Calculated properties

compound, space group, system, method, remark, result
molybdenum disilicide, "I4/mmm, no. 139", "freestanding 1.19 nm (101) film, slab of 12 atomic layers cleaved to leave Si 0.99 Å above the underlying Mo plane on each face", r²SCAN, not checked against measurements, excess energy over the bulk crystal (0 K) 0.330 eV/atom; excess energy per nominal surface area (0 K) 2.35 J/m²
Ge-Sn bond breaking by HF2⁻(aq) in GeSn modeled as a GeH3-SnH3 cluster, -, "direct reaction in 1 M etchant without forming an adduct, 3 extra explicit solvent waters", ωB97M-V/SMD//B3LYP-D4, this method missed its lab check, "Gibbs energy of the reactant complex relative to the separated reactants (25 °C) 29.0 kJ/mol; Gibbs energy of the first intermediate relative to the separated reactants (with the bond broken and a new group on the center, 25 °C) 113.3 kJ/mol; Gibbs energy of the second intermediate relative to the separated reactants (with the bond broken and a new group on the center, 25 °C) 112.7 kJ/mol; Gibbs energy of the third transition state relative to the separated reactants (H transfer, 25 °C) 123.9 kJ/mol; Gibbs energy of the product complex relative to the separated reactants (25 °C) 39.1 kJ/mol"
cobalt aluminide, "Pm-3m, no. 221", "freestanding 0.8 nm (110) film, 4 ML, T = 300 K, I ∥ [1-10]", RPBE on rescaled PBEsol geometries, not checked against measurements, ballistic conductance per width 5.76 G₀/nm; ballistic conductance per cross-sectional area 0.549 ×10¹⁵ S/m²; ratio to the bulk's ballistic conductance per area 1.31; ratio to the bulk's conductivity (at the same constant relaxation time) 0.916
β-silicon nitride, -, titanium-on-silicon substitution, DD-RSH-CAM, this method missed its lab check on levels, emission width at 300 K (hole capture at charge -1) 0.73 eV
bare W(110), -, "reaction Mo(C6H6)2 → C12H11Mo* + H* (by C-H scission), 1.13 nm² cell, gas at 10 Pa", transition-state theory on r2SCAN+rVV10, this method missed its lab check on sticking probabilities; crowded by its periodic images; the adsorbed molecule has a nearly broken bond, Arrhenius activation energy of the reaction from the adsorbed state (250 °C) 1.29 eV; log10 of the prefactor of the reaction from the adsorbed state in s⁻¹ (250 °C) 14.7; log10 of the rate constant of the reaction from the adsorbed state in s⁻¹ (250 °C) 2.3
the first transition state in the aqueous cleavage of the Si-O bond of Si(OH)3-OGe(OH)3 (a cluster model of SiGe's oxide) by HF2⁻, -, "3 further explicit waters, etchant at 1 mol/L, associative path; at this point: Si-F forms and H transfer", B3LYP-D4/C-PCM, -, Si-O distance (bond to the leaving group) 1.641 Å; magnitude of the imaginary frequency 195 cm-1; Si-F distance (forming bond) 2.211 Å; angle between the forming bond and the bond to the leaving group 85 degrees
alpha-alumina, -, "cobalt-on-aluminum substitution, with 1 × 10²⁰ cm⁻³ of charge-neutral defects", r2SCAN + T-matrix and Boltzmann transport, this method missed its lab check, lattice thermal conductivity at 300 K (perpendicular to c) 36.3 W/(m K); lattice thermal conductivity at 300 K (along c) 37.7 W/(m K)
lone Ni ad-atom on Al(111), -, -, transition-state theory on RPBE with r2SCAN+rVV10's prefactor, "the same calculation in r2SCAN+rVV10 missed its lab check on barriers; the prefactor is assumed, and may be tenfold off", rate per path of exchange with a surface atom (25 °C) 1.5e+08 s⁻¹; rate per path of exchange with a surface atom (100 °C) 1.1e+09 s⁻¹; rate per path of exchange with a surface atom (250 °C) 1.1e+10 s⁻¹; rate per path of exchange with a surface atom (400 °C) 3.7e+10 s⁻¹
"monoclinic (P21/c) ZrO2 with La on 12.5% of the cation sites and compensating vacancies on 3.12% of the O sites, with the dopants filling adjacent cation planes in turn, normal to the polar phase's a axis", -, "Zr28La4O62 periodic cell, no epitaxial constraint, relaxed lattice", HSE, not checked against measurements, theoretical band gap (counting any defect levels) 4.98 eV
the gas-phase dissociative ionization e⁻ + GaMe(NCO) → Ga(NCO) + CH3⁺ + 2 e⁻, -, -, r2SCAN-D4//ωB97X-D3(BJ), not checked against measurements, thermochemical threshold energy at 0 K 11.09 eV
polar orthorhombic hafnium oxide, "Pca2_1, no. 29", "oxygen–hydrogen defect pair (O_i–H_i), lowest-energy configuration for each charge state", r²SCAN, not checked against measurements, transition level above valence band (-1/-3) 3.45 eV; pressure coefficient of the transition level's height above the valence band (-1/-3) 6 meV/GPa; pressure coefficient of the transition level's depth below the conduction band (-1/-3) 5 meV/GPa
"interstitial-C-containing asymmetric Σ27 GB in bcc Mo, planes (1 -4 1)/(-11 -4 5), misorientation angle 35.4°", -, "site 28 of 67, sorted from most to least stable with an ML potential, 0.79 solute atoms nm⁻²", RPBE, not checked against measurements, segregation energy from its most stable site in bulk Mo (negative if bound) -1.04 eV
titanium trialuminide, "I4/mmm, no. 139", "interstitial aluminum, Al3Ti-type structure", r2SCAN + transition-state theory with r2SCAN vibrations, this method missed its lab check on diffusion in compounds, log10 of the defect's own diffusion coefficient in cm²/s at 300 °C (along c) -15.1
CrB-type tungsten monoboride, -, -, TASK, not checked against measurements, ballistic conductance per area (across the (111) plane) 1.04 ×10¹⁵ S/m²; ballistic conductance per area (mean over all planes) 1.03 ×10¹⁵ S/m²
gas-phase dissociative ionization e⁻ + SiH2(NMe2)2 → SiH2(NMe2) + NMe2⁺ + 2 e⁻, -, -, ωB97M-V//ωB97X-D3(BJ), "not checked against measurements; a ground state's spin is unsure; the ion is taken intact, though it has a lower isomer", thermochemical threshold energy at 0 K 12.81 eV
B-Ta2O5, C2/c, interstitial Cu, HSE, a lower state may be missing; this method missed its lab check on levels, zero phonon line (hole capture at charge +1) 2.62 eV; relaxation energy (hole capture at charge +1) 1.38 eV; mean phonon energy (hole capture at charge +1) 51 meV; lower bound on the Huang Rhys factor (hole capture at charge +1) 27.0; classical barrier to nonradiative capture (hole capture at charge +1) 0.28 eV; emission peak if radiative (hole capture at charge +1) 1.23 eV
amorphous In-Ga-Zn oxide (In:Ga:Zn = 1:1:2), -, "Ga atom (bonded to 4 O; 3.71 Å from the defect) at interstitial H (charge -1; as H on metal; nearest metals Zn at 1.5 Å, In at 2.0 Å, In at 3.3 Å, Zn at 3.6 Å and In at 3.7 Å)", HSE06 on r2SCAN geometries, such values missed their lab check; a learned potential made the glass; usually not the lowest form at this charge; includes a lasting rearrangement of the glass, quadrupole coupling C_Q of ⁷¹Ga 12.3 MHz
Ir(111) slab with a p(2×2) array of O adatoms in threefold fcc positions (¼ monolayer), -, "Si atom (in H4NSi3; bonded to H and N, and to 2 Ir of the surface) of reacted trisilylamine (split into H4NSi3 (on Ir and O) and 5 × H (on Ir)), at a coverage of 0.98/nm²", r2SCAN ΔSCF on r2SCAN+rVV10 geometries, "its lab check passed, but had no case like this; other products may be lower", "core-level Si 2p3/2 binding energy (from the Fermi level, calibrated to one measured line) 100.54 eV"
O dangling bond (backed by one Si) with added CH3 near the interface of SiO2 on Si(001), -, "depth in a-SiO2 = 4.0 Å, relative to interface 1", r²SCAN, "one site in one model; the site was built around H, so may be tight; a lower structure may be missing; not checked against measurements", "passivation reaction energy (negative if exothermic) exchanging atoms with graphite and H2 molecules (Fermi level at mid-gap of Si) -1.25 eV; passivation reaction energy (negative if exothermic) from CH4, releasing 1/2 H2 (Fermi level at mid-gap of Si) -0.01 eV"
Σ5 [001](210) symmetric tilt grain boundary in fcc Rh, -, -, GGA-PBEsol, the same calculation in r2SCAN missed its lab check, grain boundary energy 1.627 J/m²
perovskite SrTiO3 with 1 Al for Ti and 1 F for O in 4 formula units, -, "lowest arrangement found, stress-free, space group P4, pseudocubic axes a ≤ b ≤ c", r2SCAN+rVV10, "not checked against measurements; the cell is polar, so this may be a frozen ferroelectric's response; omits the quantum motion that keeps real SrTiO3 non-polar; includes local shifts around the defects", ionic polarization from formal charges 10.0 μC/cm²
gas-phase dissociative electron attachment e⁻ + RhCp(CO)(N2) → RhCp(N2)⁻ + CO, -, -, r2SCAN-D4//ωB97X-D3(BJ), not checked against measurements, thermochemical threshold energy at 0 K 1.12 eV
B4 zinc oxide, -, "zinc–oxygen divacancy (V_Zn–V_O), charge +1, spin 1/2, about C1 symmetry, nucleus: Zn with 4 O at 1.93 to 2.00 Å, 2.0 Å from the atom with the most spin, the higher in isotropic coupling's size of 2 such", r2SCAN on HSE06 geometries, -, quadrupole coupling eQVzz/h of ⁶⁷Zn 9.25 MHz; net spin on the atom (in its Voronoi cell) 0.015 electrons
amorphous InGaZnO4 generated with a cooling rate of 3 K/ps, -, "In atom (bonded to 6 O; 3.97 Å from the defect) at an O vacancy (charge 0; the missing O was bonded to 1 In, 1 Ga and 2 Zn; nearest metals Ga at 1.5 Å, Zn at 1.5 Å, In at 2.2 Å, Zn at 2.5 Å and Zn at 3.6 Å)", r²SCAN, not checked against measurements; a learned potential made the glass; with the core hole its sign may differ, initial-state In 1s binding-energy shift (relative to its element's mean in the defect-free film) 0.35 eV; initial-state In 1s binding-energy shift (relative to the same atom without the defect) 0.21 eV
Si0.5Ge0.5(100) (2×1) reconstruction with one H on each atom of the dimers, -, "etch step (*Si)2(*SiH)GeH + H(g) → (*Si)2GeH2 + *SiH• (H• breaking the Ge-Si dimer bond, from the Ge side), initial bond lengths at one Ge site: Ge–H 1.54 Å, Ge–Si 2.40, 2.41, 2.44 Å, cell area 1.22 nm²", HSE06-D3(BJ)//r2SCAN+rVV10, not checked against measurements; one random arrangement of the alloy, reaction energy (from the separated reactants to the product) -1.09 eV
abstraction MoOCl3(g) + H(g) → MoOCl2(g) + HCl(g), -, -, r2SCAN-D4//ωB97X-D3(BJ), the same calculation in ωB97M-V missed its lab check on activation energies, "activation enthalpy at 298 K (from separated reactants, triplet path) -6.8 kJ/mol"
the aqueous cleavage of the Si-N bond of Si(OSiH3)(NH2)2-NHSiH3 (a cluster model of silicon oxynitride) by water, -, "3 further explicit waters, in pure water, associative path", r2SCAN-D4/SMD//B3LYP-D4, this method missed its lab check; the change with temperature is unreliable; ωB97M-V's Si-N barriers are far below those from measured etch rates, "log10 of the Eyring rate per bond in s⁻¹ (80 °C, in pure water) 1.2; log10 of the Eyring rate per bond in s⁻¹ (160 °C, in pure water) 1.7"
an isolated pair of neutral Na and Ir atoms, -, "lowest electronic state found, relative to the separate atoms", scalar-relativistic LDA, not checked against measurements, interaction energy (0.25 Å apart) 8052.4 eV; interaction energy (0.3 Å apart) 5131.4 eV; interaction energy (0.35 Å apart) 3431.4 eV; interaction energy (0.4 Å apart) 2388.9 eV; interaction energy (0.45 Å apart) 1708.5 eV; interaction energy (0.5 Å apart) 1239.6 eV
bare C54 TiSi2(001) surface, -, "reaction Ru(chd)(CO)3 → Ru(CO)3* + chd* (with further changes of bonds; Ru(chd)(CO)3 = tricarbonyl(1,3-cyclohexadiene)ruthenium), supercell area 1.57 nm², p_gas = 10 Pa", transition-state theory on optB88-vdW//r2SCAN+rVV10, r2SCAN+rVV10 missed its lab check on sticking probabilities; a lower path may exist; includes a rearrangement of the surface; other bonds change too; the adsorbed molecule has a nearly broken bond; the slab has a lower form, log10 of the rate constant of the reaction from the adsorbed state in s⁻¹ (250 °C) 7.6
solid Al2(NEt2)2H4, -, "crystalline molecular solid, P21/c symmetry, primitive-cell Z = 2", rev-vdW-DF2, -, mean Al-N bond length 1.969 Å; shortest intermolecular H-H contact 2.18 Å; shortest intermolecular C-H contact 2.94 Å; shortest intermolecular C-C contact 3.97 Å; shortest intermolecular Al-C contact 4.18 Å
an extra Cu atom in amorphous Si4O5N2, -, "charge 0, mean over cells", r²SCAN, a learned potential made the glass; charge or spin leaves the guest in some cells, Bader charge of Cu (at the transition state of migration) 0.74 e; net spin moment (at the transition state of migration) 1 μB; distance from Cu to its nearest atom (at the transition state of migration) 1.97 Å; strain energy of the glass (at the transition state of migration) 3.00 eV
gas-phase dissociative electron attachment e⁻ + AsCl2(NHMe) → AsCl(NHMe) + Cl⁻, -, -, PBE0-D3(BJ)//ωB97X-D3(BJ), not checked against measurements, thermochemical threshold energy at 0 K -0.19 eV